Computed values

When an O atom (bonded to 1 In, 1 Ga and 1 Zn; 3.31 Å from the defect) at an O vacancy (charge +2; the missing O was bonded to 3 Ga and 1 Zn; nearest metals Ga at 2.1 Å, Zn at 2.3 Å, Ga at 2.4 Å, Ga at 2.4 Å and Ga at 3.1 Å) in reduced-density amorphous InGaZnO4 (ρ = 5.53 g cm⁻³) is calculated with DFT (r2SCAN) (remark: such values missed their lab check; a learned potential made the glass), the quadrupole coupling C_Q of ¹⁷O is 4.00 MHz and the field-gradient asymmetry η is 0.11.